Relaxed structures from a DFT study of these cases:
- H2 adsorbed on a full inhibitor layer of bis(dimethylamino)dimethylsilane (bound by SiMe2(NMe2)2 + H* → SiC4H12N* + C2H7N; 1.9 per nm²) on a disordered RuO2 layer on Ru(0001), with 3.8 OH per nm² (a model of ruthenium's native oxide)
- the reaction C4H12NOSi* + H2 → C4H13NOSi + H* at a full inhibitor layer of bis(dimethylamino)dimethylsilane (bound by SiMe2(NMe2)2 + H* → SiC4H12N* + C2H7N; 1.9 per nm²) on a disordered RuO2 layer on Ru(0001), with 3.8 OH per nm² (a model of ruthenium's native oxide)
- the reaction C4H12NSi* + H2 → C4H13NSi + H* at a full inhibitor layer of bis(dimethylamino)dimethylsilane (bound by SiMe2(NMe2)2 + H* → SiC4H12N* + C2H7N; 1.9 per nm²) on a disordered RuO2 layer on Ru(0001), with 3.8 OH per nm² (a model of ruthenium's native oxide)

They can include metastable forms and reference structures, such as a clean host or a free molecule. Learned potentials proposed many of the starting structures, and made any amorphous part.

A slab (C12H39N3O35Ru91Si3, net moment 2.4 μB), relaxed in r2SCAN+rVV10 with the first 25 atoms held:
183
Lattice="13.485 0 0 -6.7425 11.6784 0 0 0 27.5" pbc="T T F"
Ru 1.348 0.779 6
Ru 4.045 0.779 6
Ru 6.742 0.779 6
Ru 9.439 0.779 6
Ru 12.136 0.779 6
Ru 0 3.114 6
Ru 2.697 3.114 6
Ru 5.394 3.114 6
Ru 8.091 3.114 6
Ru 10.788 3.114 6
Ru -1.349 5.45 6
Ru 1.348 5.45 6
Ru 4.045 5.45 6
Ru 6.742 5.45 6
Ru 9.439 5.45 6
Ru -2.697 7.786 6
Ru 0 7.786 6
Ru 2.697 7.786 6
Ru 5.394 7.786 6
Ru 8.091 7.786 6
Ru -4.046 10.121 6
Ru -1.349 10.121 6
Ru 1.348 10.121 6
Ru 4.045 10.121 6
Ru 6.742 10.121 6
Ru 5.385 1.558 8.028
Ru -1.349 3.903 8.048
Ru 1.335 3.897 8.023
Ru 4.029 3.903 8.04
Ru 9.43 3.885 8.012
Ru -2.682 6.223 8.035
Ru -0.028 6.241 8.036
Ru -4.042 8.548 8.039
Ru -1.35 8.572 8.045
Ru 1.36 8.57 8.039
Ru 6.744 8.557 8.021
Ru -5.378 10.921 8.033
Ru -2.704 10.894 8.04
Ru 0.012 1.541 8.084
Ru 10.797 1.542 8.052
Ru 2.666 1.563 8.071
Ru 8.095 1.551 8.063
Ru 6.742 3.887 8.051
Ru 2.729 6.241 8.051
Ru 5.407 6.214 8.079
Ru 8.077 6.236 8.06
Ru 4.076 8.591 8.073
Ru -0.003 10.891 8.056
Ru 2.709 10.87 8.083
Ru 5.392 10.919 8.062
Ru 1.344 5.532 10.017
Ru 6.684 0.756 10.103
Ru 4.035 0.888 10.113
Ru 5.426 3.077 10.098
Ru 10.711 3.065 10.05
Ru -0.043 3.201 10.088
Ru 2.579 3.171 10.131
Ru 6.769 5.366 10.146
Ru 9.437 5.427 10.056
Ru -2.694 7.747 10.09
Ru -0.017 7.8 10.095
Ru 2.782 7.802 10.112
Ru 8.162 7.783 10.124
Ru 1.25 10.041 10.143
Ru -3.996 10.073 10.105
Ru 6.82 10.257 10.052
Ru 9.457 0.834 10.152
Ru 12.179 0.841 10.199
Ru 8.102 3.049 10.153
Ru -1.319 5.429 10.202
Ru 4.096 5.464 10.166
Ru 5.435 7.713 10.155
Ru -1.299 10.128 10.162
Ru 1.319 0.833 10.281
Ru 4.247 10.075 10.282
O 2.601 10.785 11.386
O 9.467 2.36 11.601
O -0.628 4.268 11.837
O -2.74 9.907 11.8
O 6.559 0.68 12.043
O 3.992 1.356 11.991
O 9.488 5.099 11.984
O 1.197 6.154 11.952
O 2.217 3.514 12.102
O 5.667 7.453 12.069
O 8.445 7.671 12.127
O 3 8.028 12.099
O 12.061 1.253 12.161
Ru 6.828 8.966 12.249
O 5.105 10.048 12.23
O 1.334 1.096 12.307
Ru 4.1 3.326 12.317
O 6.816 4.868 12.286
Ru 6.566 11.447 12.341
Ru -3.902 11.541 12.349
Ru 6.696 2.592 12.448
O 4.134 5.343 12.407
Ru -0.279 7.548 12.629
Ru -3.012 8.061 12.617
Ru -2.166 5.487 12.748
Ru 1.68 9.41 12.653
Ru -0.816 10.499 12.779
O -5.39 10.3 12.914
Ru 0.909 4.665 13.151
Ru 8.221 5.901 13.25
Ru 2.634 6.464 13.284
Ru 9.115 2.901 13.536
Ru 5.754 6.051 13.504
O -1.436 8.744 13.545
O 5.259 2.903 13.635
O 10.927 3.733 13.565
O -0.534 5.91 13.747
O -3.414 6.579 13.825
O 1.26 7.873 13.816
O 0.771 10.631 13.764
O -2.452 11.256 13.875
H 7.7 0.868 14.034
Ru 11.9 2.049 14.003
O 10.132 1.454 14.204
O 7.537 1.83 14.162
O 7.134 7.12 14.303
O 12.761 0.204 14.358
O 0.203 3.147 14.361
O 8.369 4.36 14.45
O 2.197 5.047 14.517
O 4.207 7.002 14.475
H 5.309 11.254 14.557
H 6.573 4.352 15.009
O 5.744 4.87 14.998
H 3.59 2.06 15.522
H 6.775 9.23 15.528
H 3.02 9.496 15.532
H -5.017 11.164 15.505
Si -2.55 11.356 15.544
H -4.29 9.58 15.65
H 5.3 1.884 15.806
H 10.583 4.199 15.909
H -0.502 8.549 15.908
Si -0.025 3.433 15.976
C -4.2 10.617 15.986
C 4.329 1.456 16.053
N 11.879 2.521 16.1
H -1.204 5.638 16.096
Si 4.123 7.33 16.136
H 1.86 8.329 16.125
H 5.235 9.875 16.148
H -2.247 8.605 16.156
H 0.815 10.638 16.204
H 0.534 5.797 16.265
C 2.872 8.707 16.277
N -1.284 10.473 16.297
H 9.807 2.702 16.446
C 6.085 9.231 16.384
C 10.705 3.316 16.529
C -0.321 5.175 16.533
C -1.301 9.036 16.483
H 6.709 0.462 16.584
H 7.504 6.953 16.603
H 10.999 0.703 16.691
H 12.775 0.68 16.66
H 1.476 1.601 16.715
N 5.621 7.907 16.726
C -0.037 11.064 16.744
H 4.164 4.956 16.816
C 11.903 1.28 16.904
C 1.243 2.616 17.036
H 2.164 3.202 16.993
H 2.553 5.648 16.992
H 4.155 1.568 17.127
C 3.616 5.844 17.13
H -4.361 10.635 17.068
H 6.616 9.685 17.231
C 6.658 7.066 17.291
H 2.921 9.161 17.27
H 6.267 6.072 17.503
H -1.154 8.788 17.544
H 10.828 3.617 17.574
H -0.42 5.18 17.624
H 0.113 10.873 17.817
H 11.917 1.529 17.969
H 0.917 2.587 18.08
H 3.797 6.029 18.192
H 7.028 7.503 18.228

A slab (C12H41N3O35Ru91Si3, net moment 2.5 μB), relaxed in r2SCAN+rVV10 with the first 25 atoms held:
185
Lattice="13.485 0 0 -6.7425 11.6784 0 0 0 27.5" pbc="T T F"
Ru 1.348 0.779 6
Ru 4.045 0.779 6
Ru 6.742 0.779 6
Ru 9.439 0.779 6
Ru 12.136 0.779 6
Ru 0 3.114 6
Ru 2.697 3.114 6
Ru 5.394 3.114 6
Ru 8.091 3.114 6
Ru 10.788 3.114 6
Ru -1.349 5.45 6
Ru 1.348 5.45 6
Ru 4.045 5.45 6
Ru 6.742 5.45 6
Ru 9.439 5.45 6
Ru -2.697 7.786 6
Ru 0 7.786 6
Ru 2.697 7.786 6
Ru 5.394 7.786 6
Ru 8.091 7.786 6
Ru -4.046 10.121 6
Ru -1.349 10.121 6
Ru 1.348 10.121 6
Ru 4.045 10.121 6
Ru 6.742 10.121 6
Ru 5.385 1.558 8.028
Ru -1.349 3.902 8.047
Ru 1.335 3.898 8.022
Ru 4.028 3.905 8.041
Ru 9.43 3.886 8.013
Ru -2.683 6.223 8.037
Ru -0.028 6.24 8.034
Ru 2.729 6.242 8.049
Ru -4.041 8.546 8.038
Ru -1.35 8.571 8.044
Ru 1.36 8.571 8.038
Ru 6.745 8.558 8.021
Ru -5.378 10.921 8.034
Ru -2.705 10.894 8.04
Ru 0.012 1.54 8.084
Ru 10.797 1.542 8.052
Ru 2.665 1.564 8.07
Ru 8.094 1.551 8.065
Ru 6.743 3.886 8.054
Ru 5.408 6.213 8.08
Ru 8.076 6.235 8.061
Ru 4.077 8.592 8.071
Ru -0.002 10.892 8.057
Ru 2.708 10.87 8.083
Ru 5.391 10.921 8.062
Ru 10.713 3.063 10.049
Ru 1.347 5.532 10.014
Ru 6.679 0.759 10.107
Ru 4.03 0.89 10.111
Ru 5.417 3.078 10.096
Ru -0.041 3.202 10.086
Ru 2.584 3.177 10.128
Ru 6.768 5.364 10.148
Ru 9.436 5.422 10.059
Ru -2.692 7.748 10.091
Ru -0.016 7.802 10.093
Ru 2.779 7.808 10.107
Ru 8.164 7.781 10.124
Ru 1.25 10.041 10.146
Ru -3.996 10.073 10.103
Ru 6.817 10.257 10.051
Ru 9.455 0.834 10.153
Ru 12.18 0.844 10.201
Ru 8.11 3.05 10.154
Ru -1.317 5.427 10.2
Ru 4.095 5.464 10.165
Ru 5.435 7.714 10.151
Ru -1.301 10.124 10.157
Ru 1.317 0.833 10.286
Ru 4.245 10.078 10.282
O 2.594 10.793 11.394
O 9.476 2.355 11.608
O -0.613 4.269 11.833
O -2.732 9.905 11.801
O 1.211 6.172 11.944
O 6.518 0.686 12.042
O 3.981 1.355 11.988
O 9.488 5.073 11.989
O 2.225 3.519 12.102
O 5.676 7.441 12.061
O 8.444 7.663 12.126
O 2.989 8.06 12.089
O 12.062 1.264 12.165
Ru 6.826 8.961 12.242
O 5.103 10.044 12.224
O 1.329 1.097 12.313
Ru 4.107 3.31 12.341
O 6.809 4.847 12.298
Ru 6.559 11.45 12.342
Ru -3.91 11.535 12.336
Ru 6.66 2.608 12.441
O 4.138 5.338 12.41
Ru -0.268 7.564 12.623
Ru -3.014 8.059 12.617
Ru -2.159 5.484 12.736
Ru 1.669 9.436 12.671
Ru -0.835 10.505 12.781
O -5.394 10.294 12.906
Ru 0.925 4.681 13.143
Ru 8.22 5.883 13.254
Ru 2.644 6.488 13.276
Ru 9.148 2.913 13.535
Ru 5.753 6.049 13.505
O 10.96 3.748 13.597
O -1.436 8.74 13.553
O 5.243 2.881 13.682
O -0.526 5.925 13.721
O -3.413 6.564 13.813
O 1.269 7.886 13.827
O 0.736 10.643 13.794
O -2.468 11.254 13.876
H 7.725 0.861 13.953
Ru 11.933 2.055 14.024
O 7.574 1.823 14.097
O 10.159 1.481 14.235
O 12.701 0.164 14.34
O 7.143 7.106 14.307
O 0.233 3.173 14.37
O 4.227 7.055 14.438
O 8.373 4.344 14.461
O 2.202 5.08 14.515
H 5.191 11.266 14.47
H 6.478 4.319 15.042
O 5.686 4.887 15.016
H 3.574 9.826 15.037
H 1.918 0.741 15.313
H -5.055 10.687 15.31
Si -2.654 11.296 15.541
H -2.495 7.849 15.736
H 7.254 8.951 15.719
H 2.178 9.078 15.791
C -4.487 11.489 15.779
H 6.078 1.081 15.89
H 4.587 1.988 15.916
H -0.294 8.866 15.907
C 3.25 9.245 15.909
Si -0.023 3.561 15.963
H 10.52 4.041 16.012
H -1.448 5.627 15.951
Si 4.165 7.62 16.031
H -3.941 8.824 16.021
N 11.979 2.499 16.128
H 5.812 9.915 16.066
C 5.044 1.048 16.236
H 0.251 5.991 16.177
N -2.121 9.85 16.3
H 8.658 0.383 16.374
C -0.536 5.28 16.429
C -2.92 8.643 16.361
C 6.455 9.125 16.451
H -0.141 10.508 16.55
H -0.411 0.742 16.599
H 9.919 2.472 16.564
C 10.753 3.171 16.618
C -0.729 9.593 16.609
H 2.263 3.542 16.703
H 7.369 6.617 16.685
N 5.705 7.918 16.709
H 11.315 0.609 16.782
H 2.251 6.276 16.801
H 3.399 9.855 16.803
H -4.742 11.515 16.842
C 12.177 1.265 16.921
H 3.757 5.381 16.945
H 8.397 0.521 17.057
H 1.561 1.967 17.074
C 1.364 3.035 17.065
C 3.3 6.362 17.085
H 5.042 1.013 17.329
C 6.522 6.89 17.328
H -2.971 8.266 17.392
H 6.921 9.495 17.376
H -0.677 5.301 17.515
H 5.939 5.99 17.511
H -0.63 9.181 17.623
H 10.89 3.478 17.659
H 12.258 1.519 17.982
H 1.187 3.371 18.09
H 3.357 6.638 18.141
H 6.918 7.254 18.286

A slab (C12H41N3O35Ru91Si3, net moment 2.7 μB), relaxed in r2SCAN+rVV10 with the first 25 atoms held:
185
Lattice="13.485 0 0 -6.7425 11.6784 0 0 0 27.5" pbc="T T F"
Ru 1.348 0.779 6
Ru 4.045 0.779 6
Ru 6.742 0.779 6
Ru 9.439 0.779 6
Ru 12.136 0.779 6
Ru 0 3.114 6
Ru 2.697 3.114 6
Ru 5.394 3.114 6
Ru 8.091 3.114 6
Ru 10.788 3.114 6
Ru -1.349 5.45 6
Ru 1.348 5.45 6
Ru 4.045 5.45 6
Ru 6.742 5.45 6
Ru 9.439 5.45 6
Ru -2.697 7.786 6
Ru 0 7.786 6
Ru 2.697 7.786 6
Ru 5.394 7.786 6
Ru 8.091 7.786 6
Ru -4.046 10.121 6
Ru -1.349 10.121 6
Ru 1.348 10.121 6
Ru 4.045 10.121 6
Ru 6.742 10.121 6
Ru 5.385 1.558 8.028
Ru -1.349 3.902 8.048
Ru 1.335 3.897 8.021
Ru 4.029 3.905 8.04
Ru 9.43 3.886 8.013
Ru -2.683 6.223 8.037
Ru -0.029 6.241 8.034
Ru 2.729 6.242 8.048
Ru -4.042 8.547 8.04
Ru -1.351 8.571 8.043
Ru 1.359 8.571 8.037
Ru 6.745 8.557 8.022
Ru -5.377 10.921 8.033
Ru -2.706 10.894 8.04
Ru 0.013 1.54 8.087
Ru 10.798 1.541 8.053
Ru 2.665 1.563 8.071
Ru 8.094 1.552 8.064
Ru 6.743 3.888 8.054
Ru 5.408 6.214 8.079
Ru 8.077 6.235 8.062
Ru 4.076 8.592 8.07
Ru -0.003 10.893 8.056
Ru 2.708 10.871 8.083
Ru 5.392 10.922 8.062
Ru 1.345 5.532 10.012
Ru 6.68 0.759 10.104
Ru 4.033 0.887 10.111
Ru 5.416 3.079 10.097
Ru 10.714 3.063 10.05
Ru -0.04 3.202 10.088
Ru 2.584 3.178 10.125
Ru 6.768 5.365 10.148
Ru 9.435 5.423 10.061
Ru -2.693 7.747 10.092
Ru -0.017 7.802 10.092
Ru 2.779 7.807 10.105
Ru 8.163 7.781 10.127
Ru 1.249 10.04 10.143
Ru -3.993 10.072 10.106
Ru 6.819 10.259 10.052
Ru 9.455 0.835 10.153
Ru 12.181 0.842 10.206
Ru 8.112 3.053 10.153
Ru -1.318 5.428 10.202
Ru 4.096 5.464 10.164
Ru 5.434 7.713 10.152
Ru -1.301 10.129 10.154
Ru 1.318 0.833 10.293
Ru 4.247 10.077 10.278
O 2.594 10.791 11.389
O 9.476 2.356 11.608
O -0.626 4.268 11.835
O -2.745 9.901 11.808
O 1.202 6.162 11.942
O 6.521 0.681 12.039
O 3.984 1.346 11.992
O 9.48 5.077 11.993
O 2.223 3.527 12.088
O 5.68 7.441 12.062
O 8.439 7.661 12.133
O 2.989 8.053 12.086
O 12.059 1.257 12.171
Ru 6.828 8.963 12.244
O 5.104 10.043 12.219
O 1.327 1.1 12.319
Ru 4.105 3.307 12.339
O 6.808 4.852 12.298
Ru 6.56 11.447 12.347
Ru -3.912 11.532 12.347
Ru 6.667 2.596 12.441
O 4.135 5.336 12.406
Ru -0.272 7.556 12.619
Ru -3.019 8.053 12.619
Ru -2.167 5.482 12.742
Ru 1.664 9.432 12.661
Ru -0.845 10.501 12.774
O -5.395 10.295 12.915
Ru 0.912 4.678 13.145
Ru 8.214 5.884 13.263
Ru 2.636 6.478 13.27
Ru 9.142 2.908 13.537
Ru 5.75 6.048 13.506
O -1.436 8.736 13.543
O 10.948 3.746 13.601
O 5.257 2.878 13.671
O -0.534 5.921 13.729
O -3.419 6.563 13.821
O 1.266 7.885 13.822
O 0.729 10.643 13.78
O -2.46 11.236 13.905
H 7.73 0.848 13.958
Ru 11.926 2.052 14.028
O 7.572 1.809 14.101
O 10.154 1.474 14.234
O 7.135 7.098 14.328
O 12.755 0.196 14.362
H 2.408 2.237 14.37
O 0.211 3.176 14.375
O 4.205 7.038 14.426
H 4.001 9.858 14.357
O 8.363 4.339 14.461
O 2.185 5.089 14.52
H 5.274 11.284 14.571
H 3.067 2.352 14.697
H 6.462 4.307 15.034
O 5.671 4.877 15.006
H 2.54 9.743 15.343
C 3.629 9.638 15.366
H 1.838 0.343 15.451
H -4.864 10.281 15.476
Si -2.575 11.199 15.578
H -2.072 7.772 15.72
H 0.03 8.999 15.843
H 6.063 1.102 15.877
Si 4.097 7.898 15.868
H 6.277 9.733 15.931
C -4.405 11.168 15.913
Si -0.024 3.526 15.978
H 10.521 4.053 15.999
H -1.397 5.613 15.993
H 4.539 1.922 16.072
N 11.96 2.492 16.137
H -3.596 8.596 16.054
H 4 10.389 16.066
H 0.312 5.928 16.25
H 7.502 8.497 16.196
C 5.06 0.989 16.293
N -1.876 9.794 16.284
H 1.796 7.313 16.414
C -2.553 8.517 16.363
H 9.894 2.492 16.547
C -0.499 5.239 16.479
H 0.039 10.629 16.532
H 13.016 0.716 16.633
C 10.737 3.182 16.61
C 6.584 8.934 16.606
C -0.462 9.662 16.569
N 5.558 7.926 16.743
H 11.253 0.636 16.828
C 12.134 1.269 16.948
H 1.633 1.895 16.91
H 2.219 3.555 16.853
C 2.759 7.11 16.885
H 2.875 6.027 16.951
H 6.879 6.305 17.004
H -4.615 11.171 16.986
C 1.346 2.932 17.067
H 5.141 0.888 17.378
H -2.533 8.135 17.394
C 6.021 6.778 17.499
H -0.654 5.247 17.563
H 5.238 6.026 17.584
H -0.314 9.232 17.569
H 6.826 9.385 17.58
H 10.865 3.489 17.652
H 2.743 7.531 17.893
H 12.227 1.538 18.005
H 1.084 3.071 18.119
H 6.326 7.084 18.509

A slab (C8H28N2O34Ru91Si2, net moment 1.4 μB), relaxed in r2SCAN+rVV10 with the first 25 atoms held:
165
Lattice="13.485 0 0 -6.7425 11.6784 0 0 0 27.5" pbc="T T F"
Ru 1.348 0.779 6
Ru 4.045 0.779 6
Ru 6.742 0.779 6
Ru 9.439 0.779 6
Ru 12.136 0.779 6
Ru 0 3.114 6
Ru 2.697 3.114 6
Ru 5.394 3.114 6
Ru 8.091 3.114 6
Ru 10.788 3.114 6
Ru -1.349 5.45 6
Ru 1.348 5.45 6
Ru 4.045 5.45 6
Ru 6.742 5.45 6
Ru 9.439 5.45 6
Ru -2.697 7.786 6
Ru 0 7.786 6
Ru 2.697 7.786 6
Ru 5.394 7.786 6
Ru 8.091 7.786 6
Ru -4.046 10.121 6
Ru -1.349 10.121 6
Ru 1.348 10.121 6
Ru 4.045 10.121 6
Ru 6.742 10.121 6
Ru 10.796 1.541 8.049
Ru 5.379 1.554 8.037
Ru -1.347 3.904 8.047
Ru 1.338 3.901 8.025
Ru 4.036 3.903 8.045
Ru 9.43 3.886 8.013
Ru -2.684 6.227 8.036
Ru -0.025 6.242 8.039
Ru -4.04 8.543 8.031
Ru 1.357 8.567 8.047
Ru 6.745 8.558 8.015
Ru -5.382 10.915 8.042
Ru -2.702 10.903 8.042
Ru -0.002 1.557 8.066
Ru 2.679 1.568 8.066
Ru 8.095 1.552 8.062
Ru 6.744 3.885 8.055
Ru 2.731 6.242 8.051
Ru 5.41 6.208 8.076
Ru 8.077 6.237 8.061
Ru -1.346 8.576 8.056
Ru 4.078 8.591 8.072
Ru -0.008 10.888 8.06
Ru 2.703 10.87 8.084
Ru 5.392 10.92 8.059
Ru 1.35 5.532 10.023
Ru 1.322 0.821 10.147
Ru 6.696 0.756 10.105
Ru 9.456 0.838 10.148
Ru 4.023 0.872 10.145
Ru 5.419 3.069 10.11
Ru 8.113 3.051 10.146
Ru 10.715 3.064 10.051
Ru -0.04 3.209 10.087
Ru 2.6 3.168 10.13
Ru 6.778 5.361 10.149
Ru 9.445 5.433 10.056
Ru 5.437 7.7 10.145
Ru -2.68 7.772 10.104
Ru -0.017 7.801 10.111
Ru 2.793 7.801 10.114
Ru 8.183 7.791 10.131
Ru -4.043 10.108 10.071
Ru 6.81 10.256 10.058
Ru 12.191 0.851 10.198
Ru -1.316 5.435 10.19
Ru 4.103 5.453 10.163
Ru 1.247 10.037 10.15
Ru -1.344 10.111 10.167
Ru 4.243 10.062 10.269
O 2.622 10.789 11.365
O 9.47 2.366 11.61
O -0.581 4.28 11.831
O 6.658 0.675 12.049
O 9.556 5.135 11.988
O 1.247 6.148 11.968
O 5.691 7.391 12.04
O -2.421 10.064 11.957
O 4.037 1.248 12.052
O 2.256 3.457 12.098
O 8.511 7.73 12.121
O 3.048 8.009 12.108
O 1.302 0.967 12.211
O 12.016 1.247 12.157
Ru 6.816 8.934 12.233
O 5.046 9.969 12.217
O 6.873 4.834 12.303
Ru -3.943 11.445 12.345
Ru 6.465 11.405 12.347
Ru 4.138 3.228 12.354
O 4.184 5.269 12.404
Ru 6.727 2.602 12.466
Ru -2.902 8.166 12.648
Ru -2.104 5.544 12.749
Ru -0.203 7.537 12.69
Ru 1.776 9.382 12.677
Ru -0.584 10.448 12.718
O -5.482 10.3 12.914
Ru 0.972 4.635 13.139
Ru 8.277 5.931 13.243
Ru 2.699 6.423 13.289
Ru 9.192 2.974 13.542
O 11.015 3.772 13.534
Ru 5.801 6.022 13.494
O -1.303 8.785 13.62
O 5.291 2.837 13.688
O -0.466 5.883 13.794
O -3.362 6.653 13.801
O 0.972 10.67 13.782
H -3.258 11.268 13.794
O 1.366 7.853 13.862
H 7.82 0.926 14.034
Ru 11.965 2.084 13.995
O 7.626 1.884 14.145
O 0.359 3.026 14.243
O 10.179 1.576 14.299
O 7.159 7.136 14.272
O 12.684 0.199 14.369
O 4.277 7.011 14.428
H 3.994 9.859 14.388
O 8.457 4.417 14.475
O 2.288 4.995 14.493
H 5.157 11.341 14.56
H 6.556 4.31 15.035
O 5.758 4.87 15.006
C 3.677 9.608 15.408
H 2.586 9.652 15.429
H 6.335 9.858 15.707
H 1.155 0.494 15.775
H -1.851 4.594 15.816
Si 0.435 2.855 15.884
Si 4.267 7.898 15.866
H 7.674 8.747 15.957
H 2.489 1.611 16.086
N -1.358 2.543 16.069
H 4.038 10.369 16.104
C 1.448 1.381 16.337
H 10.278 3.552 16.269
C -2.146 3.746 16.43
C 6.736 9.111 16.391
H 0.417 5.249 16.533
H 2.097 6.982 16.528
N 5.803 8.022 16.599
H 12.329 0.545 16.723
H 10.671 1.192 16.766
H 7.268 6.523 16.81
C 11.724 1.423 16.938
C 0.846 4.323 16.918
H 1.925 4.45 16.963
C 3.078 7.046 17.001
H 3.405 6.03 17.225
C 6.403 6.932 17.347
H 6.971 9.609 17.343
H 1.41 1.162 17.407
H -1.986 3.987 17.485
H 5.692 6.121 17.492
H 0.476 4.162 17.936
H 2.977 7.595 17.94
H 11.859 1.703 17.988
H 6.74 7.285 18.33

A slab (C12H41N3O35Ru91Si3, net moment 2.6 μB), relaxed in r2SCAN+rVV10 with the first 25 atoms held:
185
Lattice="13.485 0 0 -6.7425 11.6784 0 0 0 27.5" pbc="T T F"
Ru 1.348 0.779 6
Ru 4.045 0.779 6
Ru 6.742 0.779 6
Ru 9.439 0.779 6
Ru 12.136 0.779 6
Ru 0 3.114 6
Ru 2.697 3.114 6
Ru 5.394 3.114 6
Ru 8.091 3.114 6
Ru 10.788 3.114 6
Ru -1.349 5.45 6
Ru 1.348 5.45 6
Ru 4.045 5.45 6
Ru 6.742 5.45 6
Ru 9.439 5.45 6
Ru -2.697 7.786 6
Ru 0 7.786 6
Ru 2.697 7.786 6
Ru 5.394 7.786 6
Ru 8.091 7.786 6
Ru -4.046 10.121 6
Ru -1.349 10.121 6
Ru 1.348 10.121 6
Ru 4.045 10.121 6
Ru 6.742 10.121 6
Ru 5.385 1.558 8.027
Ru -1.35 3.902 8.049
Ru 1.334 3.898 8.024
Ru 4.029 3.903 8.039
Ru 9.43 3.886 8.013
Ru -2.683 6.223 8.035
Ru -0.028 6.241 8.037
Ru 2.728 6.241 8.05
Ru -4.042 8.548 8.041
Ru -1.35 8.571 8.045
Ru 1.359 8.57 8.039
Ru 6.745 8.557 8.021
Ru -5.377 10.921 8.033
Ru -2.705 10.893 8.039
Ru 0.012 1.542 8.086
Ru 10.798 1.541 8.053
Ru 2.666 1.564 8.072
Ru 8.096 1.551 8.062
Ru 6.743 3.888 8.051
Ru 5.408 6.213 8.079
Ru 8.076 6.236 8.061
Ru 4.076 8.591 8.071
Ru -0.003 10.891 8.056
Ru 2.709 10.87 8.082
Ru 5.393 10.921 8.062
Ru 1.344 5.531 10.018
Ru 6.685 0.756 10.101
Ru 4.035 0.888 10.111
Ru 5.424 3.077 10.095
Ru 10.711 3.065 10.052
Ru -0.044 3.202 10.089
Ru 2.578 3.172 10.132
Ru 6.769 5.365 10.146
Ru 9.436 5.428 10.057
Ru -2.693 7.746 10.091
Ru -0.019 7.8 10.097
Ru 2.781 7.802 10.108
Ru 8.164 7.782 10.127
Ru 1.251 10.039 10.141
Ru -3.994 10.074 10.107
Ru 6.822 10.258 10.053
Ru 9.457 0.835 10.151
Ru 12.181 0.841 10.205
Ru 8.103 3.048 10.152
Ru -1.32 5.429 10.203
Ru 4.096 5.462 10.165
Ru 5.435 7.712 10.152
Ru -1.3 10.129 10.157
Ru 1.323 0.831 10.279
Ru 4.251 10.074 10.277
O 2.602 10.785 11.383
O 9.464 2.36 11.602
O -0.633 4.271 11.839
O -2.745 9.902 11.805
O 6.561 0.678 12.039
O 3.992 1.356 11.988
O 9.485 5.102 11.986
O 1.194 6.155 11.954
O 2.214 3.515 12.103
O 5.682 7.448 12.063
O 8.444 7.666 12.134
O 2.999 8.029 12.091
O 12.06 1.249 12.168
Ru 6.836 8.967 12.247
O 5.108 10.041 12.218
O 1.335 1.093 12.306
Ru 4.098 3.325 12.315
O 6.815 4.86 12.293
Ru 6.565 11.445 12.349
Ru 6.693 2.592 12.449
O 4.135 5.341 12.402
Ru -3.899 11.542 12.355
Ru -0.277 7.555 12.638
Ru -3.013 8.056 12.622
Ru -2.166 5.486 12.75
Ru 1.683 9.415 12.651
Ru -0.818 10.492 12.769
O -5.388 10.302 12.918
Ru 0.905 4.668 13.157
Ru 8.218 5.891 13.261
Ru 2.633 6.463 13.278
Ru 9.111 2.899 13.54
Ru 5.754 6.049 13.503
O 5.254 2.9 13.635
O 10.919 3.733 13.565
O -1.44 8.745 13.553
O -0.537 5.914 13.753
O -3.417 6.573 13.833
O 1.271 7.88 13.827
O 0.762 10.633 13.761
O -2.42 11.271 13.872
H 7.695 0.863 14.027
Ru 11.898 2.054 14.01
O 10.131 1.455 14.206
O 7.533 1.824 14.159
O 7.135 7.099 14.33
H 4.155 9.847 14.327
O 12.79 0.228 14.377
O 0.197 3.152 14.368
O 4.204 7.018 14.432
O 8.359 4.351 14.461
O 2.198 5.051 14.517
H 5.338 11.295 14.623
H 6.498 4.327 15.023
O 5.688 4.87 14.995
H 2.637 9.777 15.221
C 3.719 9.649 15.314
H 3.574 2.043 15.518
H -4.949 11.08 15.529
Si -2.492 11.361 15.543
H -4.148 9.526 15.604
H 5.285 1.922 15.821
H 10.603 4.232 15.895
Si 4.105 7.906 15.857
H -0.325 8.639 15.889
H 6.347 9.66 15.934
Si -0.031 3.425 15.986
H 4.06 10.397 16.034
C -4.107 10.551 15.985
C 4.326 1.462 16.056
N 11.865 2.531 16.104
H -1.153 5.657 16.079
H -2.072 8.618 16.143
H 0.904 10.756 16.217
H 9.612 6.584 16.34
H 7.525 8.407 16.289
N -1.188 10.525 16.286
H 9.792 2.75 16.424
H 0.576 5.742 16.387
H 1.774 7.395 16.351
C 10.7 3.348 16.517
C -1.144 9.087 16.467
H 6.749 0.556 16.57
C -0.321 5.153 16.566
C 6.603 8.873 16.645
H 12.712 0.67 16.678
H 1.458 1.573 16.704
C 0.031 11.16 16.744
H 10.936 0.764 16.751
N 5.546 7.894 16.762
C 11.867 1.306 16.93
C 2.719 7.185 16.856
C 1.236 2.589 17.033
H 2.161 3.167 16.98
H 2.811 6.103 16.961
H 4.138 1.566 17.128
H 6.806 6.231 17.059
H -3.835 6.683 17.078
H -4.262 10.516 17.066
C 5.957 6.736 17.534
H -0.984 8.841 17.527
H 10.815 3.649 17.562
H -0.5 5.132 17.646
H 5.146 6.013 17.612
H 6.811 9.345 17.617
H 2.684 7.638 17.85
H 0.175 10.984 17.819
H 11.916 1.573 17.99
H 0.92 2.557 18.079
H 6.254 7.04 18.547
